DFT results

Crystal	System	Theory	Remark	d$_{min}$(Ti–Si) [angstrom]	Longest Ti–Si bond [angstrom]	d(Ti–F_ads) [angstrom]	Minimum Ti–C bond distance to the adsorbed species [angstrom]	d$_{max}$(Ti–C_ads) [angstrom]
clean C54-TiSi$_2$(001) slab	surface Ti atom (bonded to 7 Si, and to F and 2 C of the adsorbate; 0.2 Å above the adsorbate-free surface's top heavy atom) beside reacted hexafluorobutadiene (split into C4F3 (on Si and Ti) and 3 × F (on Ti)), at a coverage of 0.64/nm²	r2SCAN+rVV10	the thin slab distorts; the surface is metastable, as it has a lower form; other products may be lower	2.67	2.91	1.83	2.40	2.52